Computed values

## Co2Ni2Cu3 [R3m], Fe substituting for Ni (site 1 of 2), 25% Fe
r2SCAN results
electronic density of states near the Fermi level (within about 0.4 eV): 0.679 states/eV per atom
spin polarization P close to the Fermi level: -57.98 %
total magnetization of the cell: 11.88 μB
maximum local spin moment: 2.867 μB

## Ta2MoSi2C5 [P3m1], Nb(Ta) defect (site 1 of 2), x_Nb = 12.5%
r2SCAN results
electronic density of states near the Fermi level (within about 0.4 eV): 0.411 states/eV per atom